Simulation summary

According to PBEsol ΔSCF on r²SCAN+rVV10 geometries, a surface Hf atom (bonded to 6 O; 0.9 Å below the adsorbate-free surface's top heavy atom) beside reacted Cl2 (split into Cl (on Hf) and Cl (on O)) on clean (001)-oriented monoclinic HfO2 surface (coverage 0.95 per nm²) (remark: its lab check passed, but had no case like this; the surface is metastable, as it has a lower form; other products may be lower; less sure for a transition metal in a compound) has a core-level Hf 4f7/2 binding-energy shift (relative to the substrate's own line) of -0.08 eV.